Te in Pm-3m was studied in GGA-PBE, where its density of states N(E) averaged over approximately EF ± 0.4 eV equals 0.574 states/eV per atom. Within r²SCAN, S(Se) (next to 1 Hf and 2 Ta) in a sheet of HfTaPtSe6 (substituted fraction x = 1/18) (remark: doubtful) is found to have a density of states N(E) averaged over approximately EF ± 0.4 eV of 0.345 states/eV per atom.